Computed values

1. InGaZnO4 with an amorphous structure, In atom (bonded to 4 O; to 5 O without the defect; 3.93 Å from the defect) at interstitial H (charge -1; as a hydroxyl; nearest metals Ga at 2.3 Å, Ga at 2.4 Å, Zn at 2.4 Å, In at 2.6 Å and Zn at 2.7 Å): DFT-r2SCAN (remark: not checked against measurements; a learned potential made the glass; it may ionize in a larger cell; metals trap two of the electrons, and in HSE06 such forms are almost never as stable as charge +1; includes a lasting rearrangement of the glass; without the cell's charged background, about 0.2 eV higher per unit of positive charge; with the core hole its sign may differ) initial-state ΔBE(In 1s) vs. the In mean in the defect-free film -0.14 eV, initial-state In 1s core-level shift (CLS) from the same atom's binding energy in the pristine structure 0.19 eV